Calculated properties

Crystal, Space group, System, Method, Remark, Result
CoCrFeO4, Imma, "neutral O interstitial, 28-atom cell", PBEsol+DMFT, not the ground state, maximum long-time d-shell magnetic moment in the paramagnetic phase 4.765 μB; largest instantaneous d-shell magnetic moment 4.788 μB
ScZrGa4 (0 1 0) surface, "Imm2, no. 44", 13.1 Å film, MVS, -, DOS within ~0.2 eV of EF 0.468 states/eV per atom